Simulation summary

N DB with three Ga back bonds near the Al$_{2}$SiO$_{5}$/(0001) GaN interface, 1.0 Å into the GaN from interface 2, the N face, (000-1), of GaN against Al2SiO5, total charge 0, reaction: N-H + H′2 → N-H′ + HH′ by RPBE (remark: one path at one site in one model; not checked against measurements) -> energy of the initial state relative to the neutral passivated site alone and H2 in the gas 0.51 eV, energy of the transition state relative to the neutral passivated site alone and H2 in the gas 2.60 eV, energy of the final state relative to the neutral passivated site alone and H2 in the gas 0.51 eV